First-principles data

Crystal; Case; Functional; Remark; Energy of the final state relative to the neutral site alone and HF in the gas [eV]
regular In-O bond near the a-Al2O3/a-InGaZnO4 interface; 3.3 Å into the amorphous InGaZnO4 from interface 2, total charge 0, reaction: In-O + HF → In-F + H-O; r2SCAN+rVV10; "one path at one site in one model; not checked against measurements"; -1.07